PBE run on CoNiAl₂ (space group #6) (remark: doubtful: it includes the strain energy of another functional's geometry) finished: formation energy from the elements = -0.3 eV per atom
optB88-vdW run on Ga2AlP2As (space group P3m1) finished: orientationally averaged effective hole mass (harmonic average) = 0.160 m_e
HSE06 run on manganese gallium nitride (Mn₃GaN) (space group #221) finished: net spin moment = 1.8 μB/atom
LDA run on Ca3Cu2O4Cl2 (space group I4/mmm), -1.2% uniaxial strain along [001] finished: density of states N(E) averaged over approximately EF ± 0.4 eV = 0.143 states/eV per atom
PBE+U run on Eu₂SrAlP₃ (space group #64) finished: V/N = 26 Å³/atom
r2SCAN run on KAlRu2O6 (space group Imm2), +0.5% biaxial strain in the (001) plane finished: V/N = 11 Å³/atom
PBE run on Ca₄AsBiO (space group #107) finished: K0 = 47 GPa
optB88-vdW run on gallium arsenide (GaAs), strained +4.5% in shear between [110] and [001] finished: elastic strain energy = 7.460 meV atom⁻¹, stress in shear = 2.209 GPa